Calculated properties

According to HSE06 hybrid DFT, a Si vacancy near the interface of SiO2 on Si(001) (model 3) (0.5 Å into the Si from interface 1, at a site bonded to 4 Si) (remark: one site in one model; one charge is only metastable; includes a wider rearrangement of the stack; this method missed its lab check) has an Et − Ev (0/-1), Si of 1.90 eV, a distance of the (0/-1) trap level below EC of Si of -0.78 eV, a 0/-1 CTL referenced to the VBM of amorphous SiO2 of 5.33 eV and an EC − Et (0/-1, a-SiO2) of 2.14 eV.